Computed values

Compound  Space group  System  Theory  Computed widest gap near the Fermi level [eV]  Computed gap between filled and empty levels [eV]
stannite HgCu$_2$SiTe$_4$  -  -  HSE06 hybrid DFT  0.865  0.865
ordered PbS$_{0.6}$Se$_{0.2}$Te$_{0.2}$  Imm2  -  r2SCAN+rVV10  0.423  0.423
ordered Sc$_{0.5}$In$_{0.375}$Al$_{0.125}$N  Pm  neutral aluminum-on-indium antisite defect (site 1 of 3), 32-site supercell  HSE06 hybrid DFT  2.255  2.255
ordered In$_{0.5}$Ga$_{0.5}$S$_{0.5}$Se$_{0.5}$  C2/m  -  GW (G0W0 from r2SCAN)  2.081  2.081